DFT results

LAK on r2SCAN geometries predicts that a Zn atom (bonded to 4 O; 3.58 Å from the defect) at interstitial H (charge -1; as a hydroxyl; nearest metals Zn at 2.4 Å, Zn at 2.4 Å, Zn at 2.4 Å, Ga at 2.6 Å and In at 2.7 Å) in amorphous InGaZnO_x (In/Ga/Zn molar ratio 5/1/6) (remark: such values missed their lab check; a learned potential made the glass; it may ionize in a larger cell; metals trap two of the electrons, and in HSE06 such forms are almost never as stable as charge +1; includes a lasting rearrangement of the glass) has a nuclear quadrupole coupling constant C_Q of ⁶⁷Zn of 16.8 MHz.

r²SCAN predicts that a Zn atom (neighbours O at 1.84, 1.90, 2.04 and 2.16 Å; nearest metal In at 3.00 Å; 3.02 Å from the defect) at interstitial H (charge +1; as a hydroxyl; nearest metals Zn at 2.5 Å, In at 2.7 Å, Zn at 3.0 Å, Zn at 3.1 Å and Ga at 3.4 Å) in a-InGaZnO₄ at a low density of 5.24 g/cm³ (remark: such values missed their lab check; a learned potential made the glass; includes a lasting rearrangement of the glass) has a nuclear quadrupole coupling constant C_Q of ⁶⁷Zn of 34.8 MHz and an EFG asymmetry parameter η of 0.59.

LAK on r2SCAN geometries gives a Zn atom (bonded to 4 O; 3.73 Å from the defect) at an O vacancy holding two H (charge +2; as one H on metal and a hydroxyl; the missing O was bonded to 4 Zn; nearest metals Zn at 1.9 Å, Zn at 2.0 Å, Zn at 2.2 Å, Zn at 2.4 Å and Zn at 2.7 Å) in non-crystalline In-Zn oxide of metal composition In:Zn = 1:5 (remark: such values missed their lab check; a learned potential made the glass) a nuclear quadrupole coupling constant C_Q of ⁶⁷Zn of 29.6 MHz.

HSE06 on r2SCAN geometries gives a Zn atom (bonded to 4 O; 3.89 Å from the defect) at an O vacancy holding one H (charge +1; as H on metal; the missing O was bonded to 1 Ga and 2 Zn; nearest metals Ga at 1.7 Å, Zn at 1.9 Å, Zn at 3.3 Å, Zn at 3.3 Å and Ga at 3.3 Å) in non-crystalline Ga-Zn oxide of metal composition Ga:Zn = 1:2 (remark: such values missed their lab check; a learned potential made the glass) a nuclear quadrupole coupling constant C_Q of ⁶⁷Zn of 22.1 MHz.